crystal	symmetry	system	functional	remark	result
hexagonal La2O3	P-3m1	Co on La's site, charge -2, spin 1, about C1 symmetry, nucleus: Co with 3 O at 1.91 to 2.29 Å and 2 La at 3.08 to 3.10 Å, part of the defect and with the most spin	DD-PBE0 on HSE06 geometries	-	net spin within the atom's Voronoi cell 1.985 electrons
bare Mo(110)	-	N atom (in C8H21N2Si; bonded to H, C and Si, and to Mo of the surface; one of 2 alike) of reacted SiH2(NHtBu)2 (split into C8H21N2Si (on Mo) and H (on Mo)), coverage 0.65 per nm²	r2SCAN ΔSCF on r2SCAN+rVV10 geometries	not checked against measurements; other products may be lower	core-level N 1s binding-energy shift (relative to N bonded to H, C and Si in gaseous SiH2(NHtBu)2, after adding the adsorbate-free surface's work function) -0.32 eV; initial-state part of the N 1s shift (relative to N bonded to H, C and Si in gaseous SiH2(NHtBu)2, after adding the adsorbate-free surface's work function) 2.34 eV; final-state (screening) part of the N 1s shift (relative to N bonded to H, C and Si in gaseous SiH2(NHtBu)2, after adding the adsorbate-free surface's work function) -2.66 eV
initially bare tetragonal SrTiO3(001), SrO-ended, after replacing 0.8 O per nm² by 2 Cl each	-	reaction O(surface) + Cl2(g) → 2 Cl(surface) + 1/2 O2(g), 1.21 nm² cell	rev-vdW-DF2//r2SCAN+rVV10	not checked against measurements	mean energy of reaction for building up this coverage from zero -2.66 eV
extra O atom at an interstitial site near the amorphous HfO$_2$/amorphous InGaZnO$_4$ interface	-	d = 3.8 Å from interface 1 into the a-HfO$_2$, bonded to 3 Hf (charge +2), bonded to 1 Ga, 2 Hf and 1 In (charge -2)	HSE	one site in one model; one charge is only metastable; the defect moves or rebonds away from this site; this method missed its lab check	(0/-1) charge transition level above the a-InGaZnO$_4$ VBM 2.95 eV; trap depth below the conduction band of amorphous InGaZnO$_4$, 0/-1 transition -0.33 eV; (0/-1) charge transition level above the a-HfO$_2$ VBM 2.64 eV; trap depth below the conduction band of amorphous HfO$_2$, 0/-1 transition 2.91 eV